Calculations on a shorted capacitor of wurtzite Al0.67Sc0.33N (0001) between W(110) electrodes (8 cation planes thick, ordered alloy with zigzag chains of the rarer cation, bcc W strained to fit the film, abrupt single-domain model, polarized from bottom to top, with one N moved from the film's outermost layer into the electrode at the top interface, one per 83 Å², neutral cell) with r²SCAN+rVV10 (remark: not checked against measurements) yield a distance from the removed atom's site to the nearest scandium after ionic relaxation of 2.25 angstrom, a distance from the removed atom's site to the nearest aluminum after ionic relaxation of 2.06 angstrom and a relaxed nearest-neighbour distance from the displaced N to W of 2.00 angstrom.